DFT results

Q: What does MGGAC give for hafnium germanate (space group C222_1)?
A: The electron effective mass m* is 0.70 mₑ.